First-principles data

When Cu1 Nb1 Pt1 [P6̄m2] is calculated with r2SCAN, the density of states within about 0.2 eV of the Fermi level is 0.656 states/eV per atom and the mean Fermi velocity is 5.162 10⁵ m/s.

When a (010) slab of ordered Cd₀.₂₅Zn₀.₇₅S [Pmn2₁] (13.4 Å slab) is calculated with r2SCAN, the electron affinity is 3.9 eV.

When a Se dopant on a Te site in In1 Te1 Zr1 [P4/nmm] (1 in every 8 substituted) is calculated with PBEsol, the density of states within about 0.4 eV of the Fermi level is 0.540 states/eV per atom.

We ran HSE06+D3(BJ) on a sheet of In8Te2Se3S3 [Cm] (2 layers) and found that its electron effective mass is 0.19 electron masses.

When a (010) slab of Pb3 Se2 Sn1 Te2 [Cm] (8.8 Å slab) is calculated with HSE06, the mean distance to the nearest neighbour is 2.872 Å, the distance between the film's outermost nuclei is 6.981 Å and the shortest distance between two atoms is 2.735 Å.

We ran PBEsol on ordered YTe₀.₅S₀.₅ [P6₃/mmc] and found that its lowest optical phonon at the zone centre (negative if imaginary) is 78.23 cm⁻¹.

We ran r2SCAN on a P dopant on a N site (site 3 of 4) in Ga1 N7 Sc6 [I4/mmm] (with 14.3% phosphorus) and found that its lattice constant a is 3.294 Å, its lattice constant c is 32.34 Å, its mean distance from the doped site to its 6 nearest neighbours is 2.491 Å and its change in volume per atom is 12.50 %.

We ran HSE06 on C substituting for N in Co8N [Fm-3m] (1 in 4) and found that its net spin moment of the cell is 56.63 μB and its largest spin moment on one atom is 2.076 μB.

We ran HISS on a (112̄0) slab of C2 Se1 Sn1 V4 [P6̄m2] (7.7 Å slab) and found that its work function is 4.4 eV.

When a Na dopant on a Bi site (site 2 of 2) in rhombohedral barium bismuthate (1 in every 8 substituted) is calculated with r2SCAN, the lattice constant a is 6.120 Å, the lattice constant c is 14.87 Å, the mean distance from the doped site to its 6 nearest neighbours is 2.291 Å and the change in volume per atom is -3.047 %.

We ran PBEsol on the neutral S vacancy (next to 3 In and 1 Sn) in Au1 In3 S8 Sn2 [R3m] (28-atom supercell, elemental reference states) and found that its formation energy is 1.2 eV.

We ran PBEsol+DMFT on a (110) slab of thortveitite-type cobalt pyroarsenate (14.9 Å slab) and found that its largest lasting moment of a d shell in the paramagnet is 2.928 μB and its largest instantaneous moment of a d shell is 2.944 μB.

When Y substituting for Lu in LuPdSn [P31m] (1 in 9) is calculated with BEEF-vdW (remark: doubtful: it includes the strain energy of another functional's geometry), the substitution energy is -0.2 eV.

We ran HSE06 on a (001) slab of Au1 Pd6 Zn2 [Fmmm] (12.0 Å slab) and found that its work function is 4.9 eV.

We ran SevenNet-l3i5+D3(BJ) (machine-learned potential) on the neutral Au vacancy in Au2 Mg1 O4 [C2/c] (28-atom supercell, elemental reference states) and found that its formation energy is 2.6 eV.

When an Y dopant on a vanadium site in CsCl-type VRu (1 in every 16 substituted) is calculated with r2SCAN (remark: doubtful), the density of states within about 0.4 eV of the Fermi level is 1.356 states/eV per atom.